DFT results

PBEsol ΔSCF on r2SCAN+rVV10 geometries run on a-HfO2 with F coverage of 6.7 nm⁻², Cl atom (bonded to Ti, and to Hf of the surface) of intact adsorbed TiCl4, adsorbate coverage of 0.84 per nm² (remark: not checked against measurements; one small patch, and a learned potential made the glass; the surface is metastable, as it has a lower form; a bond of the surface opens) finished: Cl 2p3/2 binding energy shift relative to Cl bonded to Ti in gas-phase TiCl4 = -1.73 eV
PBEsol ΔSCF on r2SCAN+rVV10 geometries run on β-Si3N4(0001) with 6.0 NH2 and 6.0 NH per nm², Cl atom (in Cl3H3N2W; bonded to W; one of 3 alike) of the adsorbed product of the step N-WCl4* + N2H4 → N-WCl3(NHNH2)* + HCl (earlier: WCl5 binds at N-H and loses Cl as HCl), coverage 0.67 per nm² (remark: not checked against measurements; the product may have lower forms) finished: Cl 2p3/2 binding energy shift relative to Cl bonded to H in gas-phase HCl = -5.17 eV
RPBE ΔSCF on r2SCAN+rVV10 geometries run on (111)-oriented TiN with one NH on every N site of the next growth layer, Cl atom (in Cl2Ti; bonded to Ti; accepting an H bond from N; one of 2 alike) of the adsorbed product of the step N-TiCl3* + H → N-TiCl2* + HCl (earlier: TiCl4 binds at N-H and loses Cl as HCl), adsorbate coverage of 1.08 per nm² (remark: not checked against measurements; an idealized termination; the product may have lower forms) finished: Cl 2p3/2 binding energy shift relative to Cl bonded to Ti in gas-phase TiCl4 (work function of the adsorbate-free surface added) = -5.21 eV